Simulation summary

r²SCAN with independent particles and HSE06's gap, where absorption reaches 1 per μm run on zircon-type LuPO4 (I41/amd), gap: HSE06, wavelength: 589, thickness: 500 finished: absorption onset (α = 1 μm⁻¹) = 8.47 eV